Calculated properties

r2SCAN meta-GGA gives HfTaN3 (space group Pnma) a calculated density of 12.74 g/cm3, a formation energy with respect to competing phases of 87 meV/atom, a crystal binding energy relative to isolated atoms of 7.20 eV per atom and a D(EF) of 0.07 per eV per atom.
r2SCAN+U gives orthorhombic RuMoF₆ (space group Imma, no. 74) a calculated density of 3.34 g/cm3.